Simulation summary

PBEsol predicts that interstitial F in WC-type VN in P-6m2 has a binding energy of one added F atom of -2.14 eV, a volume that one added F atom takes up of 10.5 Å³ and a change of the cell's net moment with one F atom added of 0.00 μB.
the study of a defect (r2SCAN, against HSE06's band edges) predicts that the H<sub>i</sub> defect in Sc<sub>2</sub>Ge<sub>2</sub>O<sub>7</sub> (scandium pyrogermanate) in Fd-3m has a defect's formation energy in mid-gap, under the growth that favours it of 1.41 eV.
r2SCAN+rVV10 predicts that Cr<sub>4</sub>ZnGaC<sub>2</sub> in P-6m2 has a formation energy of -0.05 eV/atom.
r2SCAN predicts that LaHf<sub>3</sub>N<sub>5</sub> in Cmcm has a volume of 13.2 Å³/atom.
evGW0 predicts that Ca<sub>2</sub>BiScO<sub>6</sub> in P2<sub>1</sub>/c has a calculated band gap of 4.58 eV.
r2SCAN+rVV10 predicts that NaSbF<sub>6</sub> (sodium hexafluoroantimonate) in Fm-3m has a density of 3.05 g/cm³, an energy above competing phases of 21 meV/atom and a cohesive energy of 3.89 eV/atom.
r2SCANh gives Bi<sub>15</sub>ScO<sub>24</sub> in P1 a formation energy of -1.37 eV/atom.
r2SCAN+rVV10 predicts that the (-112) surface of ordered GeSe<sub>0.25</sub>S<sub>0.75</sub> in P-1 has a surface energy of 0.34 J/m2.
r2SCAN gives Zr26MoO54 in Fm-3m (remark: the magnetic order is undecided) a magnetic moment of 0.02 μB/atom.
r2SCAN predicts that the (01-18) surface of CuAu<sub>4</sub> in R-3m has a work function of 5.07 eV.
r2SCAN predicts that DyNiRh in Imma has a volume of 16.1 Å³/atom.
r2SCAN predicts that Ta<sub>5</sub>Ni<sub>8</sub> in R-3m has a bulk modulus of 231 GPa.
r2SCAN+rVV10 predicts that Ag<sub>2</sub>ZnSnSe<sub>2</sub>S<sub>2</sub> in C2 has a magnetic moment of 0.00 μB/atom.
r2SCAN+U gives Ni2O(PO4) in I41/amd a density of 4.54 g/cm³, an energy above competing phases of 33 meV/atom and a states at Fermi level of 0.21 per eV per atom.
r2SCAN predicts that the (110) surface of CaMg3Zn12S16 in I-43m has a surface energy of 0.52 J/m2.
r2SCAN+rVV10 predicts that interstitial Ge in In8As7P in F-43m has a binding energy of one added Ge atom of -3.75 eV, a volume that one added Ge atom takes up of 29.6 Å³ and a change of the cell's net moment with one Ge atom added of 0.00 μB.
HSE06 predicts that La<sub>17</sub>BiSc<sub>6</sub>O<sub>36</sub> in P1 has a formation energy of -3.47 eV/atom.
r2SCAN+rVV10 gives lorándite TlAsS<sub>2</sub> a density of 5.54 g/cm³, an energy above competing phases of -23 meV/atom and a cohesive energy of 3.22 eV/atom. As measured, it has a density of 5.53 g/cm³ (lorandite, specific gravity of mineral).
r2SCAN+U predicts that the (100) surface of BiCrO3 in Pnma has an adsorption energy of H on an anion of -0.48 eV.
HSE06 predicts that Li<sub>5</sub>GaGe<sub>2</sub>O<sub>8</sub> in Pc has a calculated band gap of 5.01 eV.
r2SCAN predicts that a neutral O vacancy in WSiO5 in Pnma (O-rich) has a formation energy of 4.75 eV.
r2SCAN gives the (511) surface of Mn<sub>3</sub>Pd<sub>7</sub> in Cmmm an adsorption energy of whole H2S in r2SCAN of -0.52 eV.
r2SCAN predicts that the (21-31) surface of CaTa11N12 in R32 has a surface energy of 2.48 J/m2.
r2SCAN predicts that the (20-21) surface of Sc<sub>2</sub>AsS in P6<sub>3</sub>/mmc has a surface energy of 1.12 J/m2.